First-principles data

O vacancy with 2 H atoms added near the interface between SiO₂ and the polar faces of GaN, Ga-face (0001) GaN/a-SiO₂ interface 1, 2.5 Å into the SiO₂; HSE06 hybrid DFT (remark: one site in one model; shallow levels aren't counted; the passivant doesn't stay bonded at the defect; the defect moves or rebonds away from this site); equilibrium trap charge state with the Fermi level at E_v of GaN: 4 e; thermodynamically stable charge state at E_F = E_CBM in GaN: 0.00 e
an N dangling bond (backed by two Si) with S in place of the N near the interface of Si3N4 on the polar faces of GaN, 2.7 Å into the amorphous Si3N4 from interface 1, the Ga face, (0001), of GaN against Si3N4; TASK (remark: one site in one model; shallow levels aren't counted); equilibrium trap charge state with the Fermi level at E_v of GaN: 2 e; thermodynamically stable charge state at E_F = E_CBM in GaN: 0.00 e